Calculated properties

formula & space group & system & theory & result \\
\hline
tetragonal Y$_2$SeO$_6$ & I$\bar{4}$2m & - & MACE-MPA-0 (machine-learned potential) & bulk modulus B 131 GPa \\
Sr2IrPt3Tl4 & P-4m2 & - & LDA & mean density of states in a window of roughly ±0.2 eV centred on E$_F$ 0.458 states/eV per atom \\
inverse Heusler Fe$_2$CoGe & - & - & LDA & theoretical bandgap energy 0.00 eV \\
triclinic Y$_4$Bi$_2$Se$_9$ & P$\bar{1}$ & on the lattice of Bi2Sb4Se9 & rev-vdW-DF2 & orientationally averaged effective hole mass (harmonic average) 0.655 m0 \\